Computed values

compound, symmetry, case, functional, remark, result
"loss of one I atom from adsorbed Al(CH3)I to the surface, forming Al(CH3)* and I*, on Al-terminated CuAl2(001) (θ phase)", -, -, harmonic transition-state theory on r²SCAN+rVV10//rev-vdW-DF2, the same calculation in rev-vdW-DF2 missed its lab check on barriers, "log10 of the forward rate constant in s⁻¹ (200 °C) 8.4; log10 of the forward rate constant in s⁻¹ (300 °C) 9.2; log10 of the forward rate constant in s⁻¹ (400 °C) 9.7; log10 of the backward rate constant in s⁻¹ (300 °C, per site at unit coverages) 8.6"
gas-phase ion-pair formation e⁻ + Sn(vinyl)2 → Sn(vinyl)⁺ + C2H3⁻ + e⁻, -, -, r²SCAN-D4//ωB97X-D3(BJ), not checked against measurements, thermochemical threshold energy at 0 K 8.93 eV
melt-quenched amorphous InGaZnO4 (quench rate 3 K/ps), -, "O atom (bonded to 1 In, 1 Ga and 1 Zn; 2.74 Å from the defect) at an O vacancy (charge 0; the missing O was bonded to 1 In, 1 Ga and 2 Zn; nearest metals Ga at 1.6 Å, Zn at 1.9 Å, Zn at 2.5 Å, In at 2.5 Å and Ga at 3.5 Å)", HSE06 on r²SCAN geometries, such values missed their lab check; a learned potential made the glass, quadrupole coupling C_Q of ¹⁷O 6.18 MHz
"In-Ga-Zn oxide (amorphous, 1:1:4 metal atomic ratio)", -, "17 non-hydroxyl O atoms (those within 4 Å of the defect) at an O vacancy holding two H (charge +2; as one H on metal and a hydroxyl; the missing O was bonded to 4 Zn; nearest metals Zn at 2.0 Å, Zn at 2.3 Å, Zn at 2.3 Å, Zn at 2.3 Å and Zn at 3.5 Å)", r2SCAN, "not checked against measurements; a learned potential made the glass; without the cell's charged background, about 0.2 eV higher per unit of positive charge", mean initial-state O 1s binding-energy shift (relative to the same atoms without the defect) 0.05 eV
diamond cubic Si, Fd-3m, "Au_Si-H_i, charge 0, spin 1, about Cs symmetry, nucleus: Si with 4 Si at 2.36 to 2.37 Å, 6.01 Å from the atom with the most spin, mean of 2 alike", HSE06, the ground state is unsure, net spin on the atom (in its Voronoi cell) 0.032 electrons; net s spin on the atom (in its PAW sphere) 0.003 electrons; net p spin on the atom (in its PAW sphere) 0.013 electrons; net d spin on the atom (in its PAW sphere) 0.001 electrons
gaseous RuOCl3⁺, -, cation of: trichlorooxoruthenium, ωB97M-V//ωB97X-D3(BJ), -, ground-state spin multiplicity 3
"bare Cu(111) versus methylated amorphous SiO2 (a model of SiOCH), with 2.8 Si-CH3 and 1.4 OH per nm²", -, "initial uptake of RuO4 after the inhibitor acetylacetone (enol) (100 Pa; a full layer wherever it stays), precursor at 10 Pa", transition-state theory on optB88-vdW//r²SCAN+rVV10 (no better than guessing on published processes), "r2SCAN+rVV10 missed its lab check on sticking probabilities; first steps on ideal surfaces, not a film's selectivity; one patch of a glass that a learned potential made; the slab may have a lower form; this approach missed its lab check on selectivity; uptake on Cu(111) may be too high; uptake on SiOCH may be too low", log10 of the uptake rate on Cu(111) over that on SiOCH (150 °C) 12.0; log10 of the uptake rate on Cu(111) over that on SiOCH (250 °C) 10.5; log10 of the uptake rate on Cu(111) over that on SiOCH (350 °C) 9.5
cubic BN, -, Cr_i center, r²SCAN with HSE06 band edges, a lower state may be missing, highest stable charge 3 e; lowest stable charge 0.00 e